Computed values

β-Al0.5In0.25Ga1.25O3/β-Al0.25Ga1.75O3 on β-Ga2O3(010)
functional: a dielectric-dependent hybrid + spin-orbit coupling
remark: this method failed a lab check: barrier for holes
hole barrier from the first layer into the second: 0.069 eV

interface of SrSnO3 with BaHf0.75Sn0.25O3 (substrate: SrSnO3(001))
functional: a dielectric-dependent hybrid + spin-orbit coupling
hole barrier from the first layer into the second: -0.136 eV
computed first layer's gap: 4.281 eV
computed second layer's gap: 6.333 eV